DFT results

V_O–F pair near the SiO2/Al0.25Ga0.75N heterointerface on the polar faces, 1.0 Å into the amorphous SiO2 from interface 1, the metal face, (0001), of Al0.25Ga0.75N against SiO2 / DFT (r2SCAN) (remark: one site in one model; shallow levels aren't counted) / stable charge with the Fermi level at the VBM of Al0.25Ga0.75N: 1 e / stable charge with the Fermi level at the CBM of Al0.25Ga0.75N: -1 e
Al vacancy in the near-interface region of Si3N4 on polar-face Al0.25Ga0.75N, 3.9 Å into the Al0.25Ga0.75N from interface 2, the N face, (000-1), of Al0.25Ga0.75N against Si3N4, at a site bonded to 4 N / DFT (r2SCAN) (remark: one site in one model; shallow levels aren't counted; a nearby site is lower; a lower state of another sort isn't counted; the defect moves or rebonds away from this site) / stable charge with the Fermi level at the VBM of Al0.25Ga0.75N: 3 e / stable charge with the Fermi level at the CBM of Al0.25Ga0.75N: -3 e